| compound | space group | case | method | result | experiment |
|---|---|---|---|---|---|
| orthorhombic zinc tin arsenide ZnSnAs₂ | No. 38 | - | PBEsol | E_f -0.1 eV per atom | ZnSnAs2 (I-42d): formation enthalpy -58.6 kJ/mol |
| trigonal calcium yttrium selenide Ca₂YSe₃ | No. 164 | - | HISS | theoretical bandgap 0.0 eV | - |
| tetragonal SrCaMgIn₇ intermetallic | No. 115 | - | r2SCAN | density of states N(E) averaged over approximately EF ± 0.4 eV 0.284 states/eV per atom | - |
| CuAu-ordered CuInS₂ | No. 115 | uniaxially strained by -1% along [110] | r2SCAN | strong optical absorption onset E_onset at 10 μm⁻¹ 1.942 eV; reflectance at 589 nm 26.21 %; optical constant n at 589 nm 2.937; extinction coefficient κ (λ = 589 nm) 0.648; optical constant n at 193 nm 2.148; extinction coefficient κ (λ = 193 nm) 2.022 | unstrained CuInS2 (chalcopyrite, I-42d): refractive index 2.6 |